Computed values

lone Ta atom on a free-standing 1H-MoS₂ sheet, one layer thick, with Nb substituting for one Mo, at its deepest site / r²SCAN+rVV10 (remark: a lower state that displaces an atom of the sheet isn't counted) / shortest Ta–Nb interatomic distance 3.01 angstrom